compound & system & method & strain energy Es [meV per atom] & uniaxial stress (+ tensile, − compressive) [GPa] \\
\hline
spinel Mg2GeO4 & +3.6% axial strain along [001] at fixed cross-section & r2SCAN-L & 10.01 & 9.218 \\